formula; space group; method; remark; magnetization M [μB/atom]
FePdSbO5; P2/m; r2SCAN+U+rVV10; -; 0.00
TiVAl4; P4/nmm; DFT-r2SCAN; -; 0.00
MnInGaAlO6; P3m1; DFT-HSE06; the magnetic order is undecided; 0.13
Lu2ZrO5; Cmcm; DFT-r2SCAN; -; 0.00
PtIrBr7; C2/c; r2SCAN+rVV10; -; 0.00
CoCrF7; I4/m; r2SCAN+U+rVV10; -; 0.00
InAlS2; I-4m2; rev-vdW-DF2; -; 0.00
Fe2NbSb; P3m1; r2SCAN+rVV10; the magnetic order is undecided; 0.66
TiGeMoS4; P-1; r2SCAN+rVV10; -; 0.00
MgNiMnO4; C2/c; r2SCAN+U; -; 0.00
Ni2MnGeO6; R-3; r2SCAN+U; -; 0.00
BaSnMoO6; C2/m; DFT-r2SCAN; -; 0.00